compound & space group & case & functional & remark & result \\
\hline
hexagonal lanthanum oxide & - & platinum hopping between interstitial positions, charge state 0 & r²SCAN & - & migration barrier in the (0 0 1) plane 1.10 eV; 3D migration energy E$_{m}$ (upper bound) 1.95 eV \\
ZnO (zinc oxide) & - & hafnium hopping between interstitial positions, charge state +4 & RPA+ on HSE06's orbitals & this method missed its lab check & migration barrier in the (0 0 1) plane 1.98 eV \\
bixbyite yttrium oxide & - & titanium hopping between interstitial positions, charge state +2, unpaired electrons: 2 & r²SCAN & this method missed its lab check & activation energy for 3D migration 2.01 eV \\
GeO2 & - & S migration by the vacancy mechanism, α-quartz, on O's site, paired with a vacancy of O, charge 0 & RPA+ on r2SCAN's orbitals & The program warned of excitonic_instability at the lowest form or on the highest hop, so an electronic state may not be the lowest; At the highest saddle the closed shell isn't the lowest electronic state; this method missed its lab check & migration energy along the [0 0 1] direction 3.46 eV \\
BN & F-43m & F migration by the interstitial mechanism, zinc-blende, charge +1 & HSE06 & r2SCAN's barrier changed by +0.38 eV from the smaller supercell to the larger, so it may not be converged in the cell's size & migration barrier for 3D diffusion 2.12 eV \\
Ti6C5O & C2/m & O migration by the interstitial mechanism, path: the easiest & r2SCAN on a learned potential's paths & - & E$_{m}$ 0.63 eV \\
zircon-type ZrSiO$_{4}$ & - & aluminum hopping between interstitial positions, charge state +3 & HSE06 & - & migration energy along [0 0 1] 0.51 eV \\
zinc blende ZnS & - & oxygen hopping between interstitial positions, charge state 0 & HSE06 & - & migration barrier for 3D diffusion 1.69 eV \\